PBEsol ΔSCF on r2SCAN geometries run on TiN(001)/monoclinic HfO2(010)/TiN(001) capacitor, Hf atom (bonded to 5 O at 1.99 to 2.21 Å and 1 N at 2.17 Å; bonded to the added O; 2.2 Å into the monoclinic HfO2(010) from the electrode's outer plane) at interstitial O (2.1 Å into the monoclinic HfO2(010) from the electrode's outer plane) in a stack (remark: atoms' shifts narrowly missed their lab check; one small model of the interface; the stack has a lower, rebuilt form; includes a wider rearrangement of the stack; atoms move off their sites; a final state screened by an electron from the metal, up to 1 eV under the poorly screened one; the oxide's binding energies are probably too high) finished: difference of the Hf 4f binding energy from that of gaseous HfF4 (the solid's counted from the Fermi level, and the gas's from the vacuum level) = -8.84 eV
r2SCAN ΔSCF run on monoclinic HfO2(010) sandwiched between Mo(110) electrodes with 5.6 additional O atoms/nm², mean line of the regular Hf atoms 3 to 5.5 Å from the metal in the monoclinic HfO2(010) in a stack (remark: one small model of the interface; the oxide's binding energies are probably too high) finished: difference of the Hf 4f binding energy from that of gaseous HfF4 (the solid's counted from the Fermi level, and the gas's from the vacuum level) = -8.36 eV
r2SCAN ΔSCF run on monoclinic HfO2(010) between Pt(111) electrodes, Hf atom (bonded to 6 O at 2.00 to 2.23 Å; 3.0 Å into the monoclinic HfO2(010) from the electrode's outer plane) in a stack (remark: atoms' shifts narrowly missed their lab check; one small model of the interface; the oxide's binding energies are probably too high) finished: difference of the Hf 4f binding energy from that of gaseous HfF4 (the solid's counted from the Fermi level, and the gas's from the vacuum level) = -9.19 eV
r2SCAN ΔSCF on HSE06 geometries run on amorphous HfO2 on amorphous InGa3Zn2O8, mean line of the regular Hf atoms inside the amorphous HfO2 in a stack (remark: one small model of the interface) finished: difference of the Hf 4f binding energy from that of gaseous HfF4 (the solid's counted from the valence band maximum of amorphous InGa3Zn2O8, and the gas's from the vacuum level) = -10.82 eV
LAK ΔSCF on r2SCAN geometries run on orthorhombic Hf0.5Zr0.5O2 slab between the (111) surfaces of two TiN electrodes, Hf atom (bonded to 5 O at 2.01 to 2.22 Å and 1 Ti at 3.46 Å; 2.8 Å into the orthorhombic Hf0.5Zr0.5O2 from the electrode's outer plane that the polarization points away from) in a stack (remark: atoms' shifts narrowly missed their lab check; one small model of the interface; the stack's own moments are left out; a final state screened by an electron from the metal, up to 1 eV under the poorly screened one; the oxide's binding energies are probably too high) finished: difference of the Hf 4f binding energy from that of gaseous HfF4 (the solid's counted from the Fermi level, and the gas's from the vacuum level) = -8.93 eV
PBEsol ΔSCF on HSE06+D3(BJ) geometries run on a-HfO2 on monolayer WS2, mean line of the regular Hf atoms inside the amorphous HfO2 in a stack (remark: one small model of the interface) finished: difference of the Hf 4f binding energy from that of gaseous HfF4 (the solid's counted from the valence band maximum of monolayer WS2, and the gas's from the vacuum level) = -9.82 eV
PBEsol ΔSCF on r2SCAN geometries run on Ti3AlC(001)–amorphous HfO2–Ti3AlC(001) junction, Hf atom (bonded to 5 O at 2.05 to 2.15 Å; 2.2 Å from the defect's centre; 2.8 Å into the amorphous HfO2 from the electrode's outer plane) at an O vacancy (1.8 Å into the amorphous HfO2 from the electrode's outer plane) in a stack (remark: atoms' shifts narrowly missed their lab check; one small model of the interface; the stack's own moments are left out; a final state screened by an electron from the metal, up to 1 eV under the poorly screened one; the oxide's binding energies are probably too high) finished: difference of the Hf 4f binding energy from that of gaseous HfF4 (the solid's counted from the Fermi level, and the gas's from the vacuum level) = -8.53 eV
PBEsol ΔSCF on r2SCAN geometries run on monoclinic HfO2(010) sandwiched between W(110) electrodes with 5.6 additional O atoms/nm², Hf atom (bonded to 6 O at 2.01 to 2.30 Å and 1 N at 2.26 Å; bonded to the added N; 2.7 Å into the monoclinic HfO2(010) from the electrode's outer plane) at interstitial N (1.7 Å into the monoclinic HfO2(010) from the electrode's outer plane) in a stack (remark: atoms' shifts narrowly missed their lab check; one small model of the interface; atoms move off their sites; a final state screened by an electron from the metal, up to 1 eV under the poorly screened one; the oxide's binding energies are probably too high) finished: difference of the Hf 4f binding energy from that of gaseous HfF4 (the solid's counted from the Fermi level, and the gas's from the vacuum level) = -9.24 eV
LAK ΔSCF on r2SCAN geometries run on amorphous HfO2 between Ru(0001) electrodes, Hf atom (bonded to 5 O at 2.09 to 2.15 Å and 2 Ru at 2.86 to 3.27 Å; 2.0 Å from the defect's centre; 2.6 Å into the amorphous HfO2 from the electrode's outer plane) at an O vacancy (2.2 Å into the amorphous HfO2 from the electrode's outer plane) in a stack (remark: atoms' shifts narrowly missed their lab check; one small model of the interface; the stack has a lower, rebuilt form; includes a wider rearrangement of the stack; a final state screened by an electron from the metal, up to 1 eV under the poorly screened one; the oxide's binding energies are probably too high) finished: difference of the Hf 4f binding energy from that of gaseous HfF4 (the solid's counted from the Fermi level, and the gas's from the vacuum level) = -9.15 eV
PBEsol ΔSCF on HSE06 geometries run on amorphous HfO2 on an amorphous SiO2 substrate (structural model 2), mean line of the regular Hf atoms inside the amorphous HfO2 in a stack (remark: one small model of the interface) finished: difference of the Hf 4f binding energy from that of gaseous HfF4 (the solid's counted from the valence band maximum of amorphous HfO2, and the gas's from the vacuum level) = -10.49 eV
PBEsol ΔSCF on r2SCAN geometries run on orthorhombic Hf0.5Zr0.5O2 between W(001) electrodes with 6.0 more O per nm², Hf atom (bonded to 6 O at 2.01 to 2.15 Å; 3.1 Å into the orthorhombic Hf0.5Zr0.5O2 from the electrode's outer plane that the polarization points away from) in a stack (remark: atoms' shifts narrowly missed their lab check; one small model of the interface; the stack has a lower, rebuilt form; the oxide's binding energies are probably too high) finished: difference of the Hf 4f binding energy from that of gaseous HfF4 (the solid's counted from the Fermi level, and the gas's from the vacuum level) = -8.56 eV